r²SCAN+rVV10 run on tricarbonyl(1,3-cyclohexadiene)ruthenium adsorbed on Ru(0001), with a full layer of H in fcc hollows, molecular adsorption, coverage 0.99 nm⁻² finished: surface deformation energy = 0.00 eV, adsorbate contribution to the deformation energy = 0.01 eV, interaction energy of the strained adsorbate and surface in the distortion/interaction analysis = -0.67 eV, nonlocal dispersion component of E_ads = -0.54 eV
transition-state theory on rev-vdW-DF2//r²SCAN+rVV10 run on hydroxylated m-ZrO2(-111) slab carrying 4.5 bridging OH per nm², reaction Ru(tmm)(CO)3 → RuC7H6O3* (in which its C bonds to the surface's O; Ru(tmm)(CO)3 = tricarbonyl(trimethylenemethane)ruthenium), 1.33 nm² surface unit cell, gas-phase pressure of 10 Pa (remark: this method missed its lab check on sticking probabilities; the product can fall back, so it assumes a further step that takes 1 s; with estimated vibrations) finished: log10(r_net / s⁻¹) per site at 150 °C, competing reactions neglected = -10.5, log10(r_net / s⁻¹) per site at 250 °C, competing reactions neglected = -11.2, log10(r_net / s⁻¹) per site at 350 °C, competing reactions neglected = -11.6, log10(r_net / s⁻¹) per site at 450 °C, competing reactions neglected = -12.0
scalar-relativistic LDA run on two-atom system of uncharged Mo and Cd in free space, most stable electronic state found, E = 0 for the dissociated atoms (remark: not checked against measurements) finished: V(r = 2.4 Å) = -0.128 eV, V(r = 2.6 Å) = -0.559 eV, V(r = 2.8 Å) = -0.665 eV
rev-vdW-DF2 run on MoCl4 adsorbed on the Mo(110) surface precovered with 7.1 × 10^14 NH/cm², 1.12 nm² surface supercell (remark: this method missed its lab check on clean surfaces; the layer rearranges into a higher form than its reference, and a lower one may exist; it may split as it lands; the layer has a lower arrangement that the search missed; the search may have missed a lower arrangement of the layer) finished: energy of adsorption (negative = exothermic) = -4.90 eV
ωB97M-V/SMD//B3LYP-D4 run on the aqueous cleavage of the Si-O bond of Si(OH)3-OSiH3 (a cluster model of SiO2) by HF, 1 further explicit water, etchant at 1 mol/L, associative path (remark: this method missed its lab check) finished: Gibbs energy of activation at 25 °C taken as the largest increase from the reactants or any preceding minimum = 73.0 kJ/mol, log10 k (Eyring, per bond, k in s⁻¹, 25 °C, 1 M etchant) = 0.0, Eyring log(k_2/M⁻¹ s⁻¹) per bond at 25 °C and infinite dilution = 0.0
r²SCAN+rVV10 run on wurtzite AlN with Zn on 8.33% of the cation sites and Hf on 8.33% of the cation sites, (0001) film at +2% biaxial strain, one quasi-random Al40Zn4Hf4N48 cell finished: average QTAIM atomic charge of Al = 2.50 e, average QTAIM atomic charge of Zn = 1.09 e, average QTAIM atomic charge of Hf = 2.34 e, average QTAIM atomic charge of N = -2.37 e
ωB97M-V/SMD//B3LYP-D4 run on Ti-O bond breaking by HF(aq) plus H3O⁺(aq) in TiO2 modeled as a Ti(OH)3-OTi(OH)3 cluster, microsolvated by 3 additional H2O, c(preassociated etchant) = 1 mol/L, entering ligand first adds to the metal center (remark: this method missed its lab check; includes the metal's uptake of water; the metal may hold too few waters; forms with a further bridge, which can be much lower, were left out) finished: electronic energy of the pre-reaction complex with respect to the separated reactants = -120.1 kJ/mol, ΔE_elec of TS1 (Ti–F formation, H transfer) vs. separated reactants = -108.3 kJ/mol, first-intermediate electronic energy (after the metal binds a new group other than water, before bond cleavage) referenced to the reactants at infinite separation = -159.6 kJ/mol, ΔE_elec of the H-transfer transition state TS2 vs. separated reactants = -113.2 kJ/mol, electronic energy of the second intermediate (bond intact, new non-water ligand on the metal) relative to separated reactants = -128.6 kJ/mol, electronic energy of the third transition state (Ti–O bond breaking) with respect to the separated reactants = -101.1 kJ/mol
DFT-r2SCAN run on a-GaZnO (Ga:Zn = 2:1), Ga atom (bonded to 5 O; to 4 O without the defect; 2.52 Å from the defect) at interstitial H (charge -1; as a hydroxyl; nearest metals Ga at 2.5 Å, Ga at 2.5 Å, Zn at 2.6 Å, Zn at 2.7 Å and Ga at 3.1 Å) (remark: not checked against measurements; a learned potential made the glass; metals trap two of the electrons, and in HSE06 such forms are almost never as stable as charge +1; includes a lasting rearrangement of the glass; without the cell's charged background, about 0.2 eV higher per unit of positive charge; with the core hole its sign may differ) finished: initial-state Ga 1s core-level shift (CLS) from the mean Ga binding energy in the defect-free film = -0.18 eV, initial-state gallium 1s core-electron binding energy minus that of the same atom without the defect = -0.19 eV